Simulation summary

compound	symmetry	system	method	remark	result
adsorbed ruthenium cluster of 3 atoms on single-layer MoTe2	-	lowest form found, unreacted with the surface	rev-vdW-DF2	the same calculation in r2SCAN+rVV10 missed its lab check; an atom lies within the surface; includes the cost of raising sunken adatoms to the surface; rests on an intact structure that is metastable against reacting with the surface	energy gain per atom on clustering of isolated adatoms (positive if clustering is favourable) -0.70 eV; energy required to detach a single atom from the cluster onto the bare surface as an isolated adatom 0.42 eV
reaction 1/2 [ScI3]2(g) + 4 SiCl4(g) + 7/2 H2(g) → ScSi(s) + 3 SiCl3I(g) + 7 HCl(g)	-	-	optB88-vdW//rev-vdW-DF2	this method missed its lab check, putting depositions too far uphill	ΔE_elec of reaction 7.10 eV; reaction free energy at 200 °C with each gas at 1 bar 5.42 eV; reaction free energy at 300 °C with each gas at 1 bar 5.07 eV; reaction free energy at 400 °C with each gas at 1 bar 4.73 eV
•As≡Ga3 dangling bond with an added H, near the interface of HfO2 on GaAs(110)	-	1.1 Å into the GaAs from interface 2, the lower (110) face of GaAs against HfO2	DFT-r2SCAN	one site in one model; a lower structure may be missing; not checked against measurements	passivation reaction energy E_r (products minus reactants) using H2 molecules as the reference, with the Fermi level halfway between the GaAs band edges -0.16 eV
gas-phase ion-pair formation e⁻ + InMe2(iPr-amd) → InMe2⁺ + iPr-amd⁻ + e⁻	-	iPr-amd: N,N'-diisopropylacetamidinato	ωB97M-V//ωB97X-D3(BJ)	not checked against measurements	thermochemical onset at 0 K 7.69 eV
amorphous indium-zinc oxide (1:3 In:Zn)	-	O atom (bonded to 4 Zn; 3.07 Å from the defect) at an O vacancy holding two H (charge 0; as two H on metals; the missing O was bonded to 4 Zn; nearest metals Zn at 1.7 Å, Zn at 2.0 Å, Zn at 2.5 Å, Zn at 3.1 Å and Zn at 3.4 Å)	LAK on r2SCAN geometries	such values missed their lab check; a learned potential made the glass; includes a lasting rearrangement of the glass	C_Q (e²qQ/h) of ¹⁷O 1.46 MHz
a-InGaZnO4 (cooling rate 3 K/ps)	-	H atom (neighbours Zn at 1.62 Å (which has 3 O), In at 2.11 Å (6 O); nearest O at 2.48 and 2.64 Å) at an O vacancy with one H 2.2 Å away (charge -1; as H on metal; the missing O was bonded to 2 Ga and 1 Zn; the metals nearest to the vacant site are Ga at 1.6 Å, Ga at 1.6 Å, Zn at 2.1 Å, Ga at 3.2 Å and Zn at 3.4 Å)	DFT-r2SCAN	such values missed their lab check, which had only other elements; a learned potential made the glass; metals trap two of the electrons, and in HSE06 such forms are almost never as stable as charge +1	quadrupolar coupling C_Q(²H) 0.045 MHz; EFG tensor asymmetry 0.42
single Ni adatom on 3% biaxially tensile-strained Ti(0001)	-	-	r2SCAN+rVV10	this method missed its lab check on metal adatoms; the adatom is metastable, as it's lower once it enters or rearranges the surface	E_b of the adatom relative to the free atom (negative = bound) -4.448 eV
the aqueous reaction Si(OH)2(OSiH3)(C(CH3)3) + H3PO4 → Si(OH)2(C(CH3)3)(OP(O)(OH)2) + SiH3(OH)	-	undissociated molecules at 1 mol/L in pure water, no explicit solvent	r2SCAN-D4/SMD//B3LYP-D4	checked against only a few measurements	ΔG of reaction (25 °C) 7.9 kJ mol⁻¹
Ta(CH3)3Cl2 + Ga(CH3)3 → Ta(CH3)4Cl + Ga(CH3)2Cl TS (ligand exchange, gas phase)	-	singlet path, step 1 of 2	ωB97X-D3(BJ)	-	gallium–chlorine distance for the bond that the reaction forms 2.65 Å; Mayer bond order for the gallium–chlorine bond established in the course of the reaction 0.20
cubic C	Fd-3m	complex of the H interstitial and substitutional Ge, charge +1, C1 symmetry, local vibrational mode: the highest of 2, an asymmetric C-H-C stretch	DFT-r2SCAN	rough, as the stretch pulls hard on its neighbours	mode frequency (harmonic) 3141 cm⁻¹; harmonic wavenumber for a supercell of 96 lattice sites with single-k-point sampling 3121 cm⁻¹; harmonic LVM frequency ω after D-for-H substitution at the defect 2251 cm⁻¹
otherwise H-covered InN(000-1)	-	reaction C2H5* + H* → C2H6(g) (recombinative desorption) at two neighbouring top atoms (N-C2H5 and N-H), H on three top atoms in four, 1.30 nm² cell	r2SCAN+rVV10	its electronic state is in doubt	ZPE correction to the barrier -0.28 eV
S vacancy near the interface between amorphous HfO2 and monolayer WS2, HfO2 on top	-	1.5 Å into the monolayer WS2 from interface 2, total charge +1, reaction: H in the S vacancy → the vacancy + H on a nearby anion	r2SCAN+rVV10 + harmonic transition-state theory	one path at one site in one model; the products have a lower arrangement; only H's modes are counted; no tunnelling; not checked against measurements	KIE (k_H/k_D) of the reverse reaction at 125 °C 2.9; KIE (k_H/k_D) of the reverse reaction at 400 °C 2.1
H2O* → OH* + H* on acac-precovered Ir(111) (3.1 acac/nm²)	-	1.61 nm² cell, acac: acetylacetonate	rev-vdW-DF2	the layer has a lower arrangement that the search missed; the barrier may be too high, as the path starts above the reactants' lowest state; counts from the reactant's rearranged layer; the top may be too high, as its layer is in a higher form than the reactant's; the search may have missed a lower arrangement of the layer	transition-state O–H bond length for the bond being broken 1.42 Å; absolute value of the transition-state imaginary frequency, frozen slab 1055 cm⁻¹; transition-state net Bader charge of the adsorbate -0.22 e; zero-point vibrational energy correction to the forward reaction barrier -0.20 eV
Ge	-	substitutional Pd, in its lowest form at each charge	DFT-HSE06	the spin is unsure	relaxation volume for q = -1, E_F at the VBM -0.7 Å3; trace of the relaxation volume tensor for q = -1, E_F at the CBM -8.8 Å3; lowest (most negative or least positive) strain derivative of the formation energy among defect orientations, (001) biaxial tension, charge state -1, Fermi level at the valence band maximum -102 meV/%; biaxial strain coefficient of the defect formation energy ((001) plane, tensile positive), highest value over all orientations, charge state -1, Fermi energy at the valence-band edge 57 meV/%; strain derivative of the defect formation energy for uniaxial stress along [110] (tensile strain positive), charge state -1, E_F at the VBM, minimum over defect orientations -98 meV/%; strain coefficient of the formation energy (tension positive) for uniaxial loading along [110] with free lateral relaxation, most positive over orientations, charge -1, Fermi level at E_V 28 meV/%
ZnO	-	Pt-on-Zn substitution, net spin 0 μB at charge 0 and 1 μB at charge -1, in a metastable form at charge 0	DFT-HSE06	such values missed their lab check	lattice relaxation energy in charge state 0, starting from the relaxed structure of charge state -1 0.81 eV; Huang-Rhys parameter for charge state 0, from the relaxed geometry of charge state -1 30; effective phonon energy ħΩ in charge state 0, along the 0/-1 configuration coordinate 23 meV; effective phonon energy ħΩ in charge state -1, along the 0/-1 configuration coordinate 23 meV; PL band width W(0 K) for hole capture by the -1 state 0.37 eV
free-standing (001) slab of antipolar orthorhombic (Pbca) ZrO2 with 6 cation layers	-	indexed on a 10.1 × 5.3 × 5.1 Å cell, bare, doped with 1 Ti for Zr per 53 Å² cell, dopants in the outermost cation layer	LDA on r2SCAN+rVV10 geometries	not checked against measurements	dopant solution energy (rutile TiO2 consumed, monoclinic ZrO2 formed) -0.386 eV per Ti; doping-induced change in the vacuum level difference (dopant-side surface minus opposite surface) 0.18 eV